First-principles data

β-Si3N4(0001) with 6.0 OH/nm² and 6.0 NH/nm², reaction O-H* + Ru(tmm)(CO)3 → O-Ru(CO)3(tmm·H)* (Ru(tmm)(CO)3 = tricarbonyl(trimethylenemethane)ruthenium) at a full inhibitor layer of bis(dimethylamino)dimethylsilane (bound by SiMe2(NMe2)2 + H* → SiC4H12N* + C2H7N; 2.0 per nm²), less one molecule per cell,, 1.50 nm² cell, gas at 10 Pa by transition-state theory on r2SCAN+rVV10 (remark: not checked against measurements; the slab has a lower form; with estimated vibrations) → activation energy for reaction out of the adsorbed state from the Arrhenius equation at 250 °C 1.36 eV, log10 of the pre-exponential factor for the reaction from the adsorbed state in s⁻¹ at 250 °C 12.4, log10[k(250 °C)/s⁻¹] for the adsorbed precursor state reacting -0.7, decadic logarithm of the reverse reaction rate constant, k in s⁻¹, at 250 °C 1.8, log10 of the one-way (forward) rate per site in s⁻¹ at 250 °C, with no reverse reaction -8.5
amorphous SiO2 with 4.1×10¹⁴ OH/cm², reaction Ru(acac)2(CO)2 → Ru(acac)2(CO)* + CO (Ru(acac)2(CO)2 = bis(acetylacetonato)dicarbonylruthenium) at a full inhibitor layer of acetic acid (bound by AcOH + OH* → C2H3O2* + H2O; 3.4 per nm²), 1.45 nm² cell, gas at 10 Pa by transition-state theory on r2SCAN+rVV10 (remark: not checked against measurements; an unconfirmed saddle; crowded by its periodic images; one patch of a glass that a learned potential made; the slab has a lower form; with estimated vibrations) → activation energy for reaction out of the adsorbed state from the Arrhenius equation at 250 °C 2.21 eV, log10 of the pre-exponential factor for the reaction from the adsorbed state in s⁻¹ at 250 °C 11.0, log10[k(250 °C)/s⁻¹] for the adsorbed precursor state reacting -10.2
bare W(110), reaction HfCp(NMe2)3 → C11H22HfN3* + H* (by C-H scission; HfCp(NMe2)3 = (cyclopentadienyl)tris(dimethylamido)hafnium) at a full inhibitor layer of benzenethiol (bound by PhSH → C6H5* + S* + ½ H2; 2.0 per nm²), less one molecule per cell,, 1.48 nm² cell, gas at 10 Pa by transition-state theory on r2SCAN+rVV10 (remark: not checked against measurements; with estimated vibrations) → activation energy for reaction out of the adsorbed state from the Arrhenius equation at 250 °C 0.76 eV, log10 of the pre-exponential factor for the reaction from the adsorbed state in s⁻¹ at 250 °C 13.1, log10[k(250 °C)/s⁻¹] for the adsorbed precursor state reacting 5.8, decadic logarithm of the reverse reaction rate constant, k in s⁻¹, at 250 °C 3.9, log10 of the reactive sticking coefficient at 250 °C -0.4
amorphous Al2O3 with 7.2 F per nm², reaction MoF6 → MoF5* + F*, 1.11 nm² cell, gas at 10 Pa by transition-state theory on r2SCAN+rVV10 (remark: this method missed its lab check on sticking probabilities; a lower, reacted state exists; includes a rearrangement of the surface; one patch of a glass that a learned potential made; the slab has a lower form) → activation energy for reaction out of the adsorbed state from the Arrhenius equation at 250 °C 0.15 eV, log10 of the pre-exponential factor for the reaction from the adsorbed state in s⁻¹ at 250 °C 13.6, log10[k(250 °C)/s⁻¹] for the adsorbed precursor state reacting 12.2, log10 of the one-way (forward) rate per site in s⁻¹ at 250 °C, with no reverse reaction 4.2
clean Ru(0001) surface, reaction Ru(EtCp)2 → C14H17Ru* + H* (by C-H scission; Ru(EtCp)2 = bis(ethylcyclopentadienyl)ruthenium) at a full inhibitor layer of N,N-dimethylaniline (bound by PhNMe2 → C8H10N* + ½ H2; 1.9 per nm²), 1.57 nm² cell, gas at 10 Pa by transition-state theory on optB88-vdW//r2SCAN+rVV10 (remark: not checked against measurements; with estimated vibrations) → activation energy for reaction out of the adsorbed state from the Arrhenius equation at 250 °C 1.44 eV, log10[k(250 °C)/s⁻¹] for the adsorbed precursor state reacting -1.1, decadic logarithm of the reverse reaction rate constant, k in s⁻¹, at 250 °C 10.9, log10 of the reactive sticking coefficient at 250 °C -11.0